First-principles data

## Se6Sn2V, two-dimensional crystal
r2SCAN meta-GGA results
net magnetization: 0.12 Bohr magnetons per atom